{"compound": "monoclinic Al3NbO4(PO4)2", "space_group": "P2/c, #13", "system": "NM calculation", "method": "r²SCAN", "computed lowest direct bandgap [eV]": 5.64}
{"compound": "Ba9La2S12", "space_group": "C2/m", "method": "r2SCAN+rVV10", "mean atomic volume [Å³/atom]": 32.4}
{"compound": "CoNiSi", "space_group": "P63/mmc", "system": "neutral Ni vacancy", "method": "r²SCAN", "net magnetic moment of the vacancy supercell relative to the pristine supercell [Bohr magnetons]": 0.08}
{"compound": "orthorhombic Rh5In6", "space_group": "Immm, #71", "method": "r²SCAN", "rigidity modulus [GPa]": 59, "Young modulus [GPa]": 157}